Calculated properties

Q: What does HSE give for MnHgTe2 (11-20) in R-3m, No. 166 (7.6 Å film)?
A: The electronic density of states near the Fermi level (within about 0.2 eV) is 0.232 states/eV per atom, the near-E_F spin polarization is 35.27 % and the largest on-site spin moment is 4.229 Bohr magnetons.

Q: What does PBEsol+SOC give for U2RhC2 in I4/mmm, No. 139 (remark: doubtful)?
A: The electronic density of states near the Fermi level (within about 0.2 eV) is 2.083 states/eV per atom, the largest on-site spin moment is 0.455 Bohr magnetons and the maximum on-site orbital magnetic moment (absolute value) is 0.420 Bohr magnetons.